Calculated properties

| formula | space group | system | theory | result |
|---|---|---|---|---|
| YZn₃ | Pnma, orthorhombic | - | DFT (r2SCAN) | ρ(300 K) for 8 nm × 8 nm wire from r2SCAN 44.8 uOhm cm |
| BaMgPt₂O₆ | P-31m, trigonal | - | DFT (r2SCAN) | shear modulus 38 GPa; Young's modulus 100 GPa |
| Ag₂HgSnSe₂S₂ | C2, monoclinic | - | r2SCAN+rVV10 | magnetization M 0.0 μB per atom |
| Y11Fe12C18 | Pmm2 | - | DFT (r2SCAN) | incompressibility 153 GPa |
| Ca₂AgO₃ | P-1, triclinic | gap: HSE06, wavelength: 589, thickness: 30 | an independent-particle absorption spectrum (r2SCAN, shifted to HSE06's gap) | computed absorption onset relative to the band gap 0.07 eV; refractive index n (λ = 589 nm) 2.72; double refraction for 589 nm light 2.194 |
| LaSi3O2 | P-3m1 | - | Meep, on r2SCAN with the gap of HSE06 | wire-grid PER at 365 nm 17.3 dB; transmittance of the wire-grid polariser at a wavelength of 365 nm 71 % |
| Zr₂Te₃ | P6₃/mmc, hexagonal | - | vdW-DF-cx | E_form -0.9 eV per atom |
| hexagonal Y2O2S | P-3m1 | wavelength: 266, thickness: 1000, diameter: 30, bias: 2, gap: HSE06, bands: semilocal | a photodiode's simulation (drift-diffusion, with HSE06's gap and AMSET on r2SCAN's bands) | photodiode cut-off frequency 6.08 GHz; quantum efficiency under 266 nm illumination 41 %; bandwidth × quantum efficiency 2.47 GHz; saturation current density J_sat 2213.0 A/cm² |